DFT results

Crystal	Space group	Case	Functional	Remark	Result
rhombohedral LaIr3Si7(0001)	R-3c, no. 167	terminated by a half-occupied layer of La over 3 Si	r²SCAN	-	scalar surface stress ½ Tr f (positive if tensile) 2.2 N/m
tetragonal KCdSb	P4/nmm, no. 129	cadmium interstitial	r2SCAN+rVV10 with HSE06 band edges	further charges may be stable	ZPL for capture of a valence-band hole (initial charge state 0) 0.22 eV; Franck-Condon shift dFC for capture of a hole by a center of charge 0 0.12 eV